First-principles data

MS0 run on TiMnPdCd (Pmmm), +1.5% biaxial strain in the (010) plane (remark: doubtful) finished: density of states within about 0.2 eV of the Fermi level = 0.684 states/eV per atom, mean Fermi velocity = 3.671 10⁵ m/s, spin polarisation near the Fermi level = -23.43 %, largest spin moment on one atom = 3.338 μB
LDA run on intermetallic YNiIn (C2/m) (remark: doubtful: it includes the strain energy of another functional's geometry) finished: formation energy = -0.49 eV/atom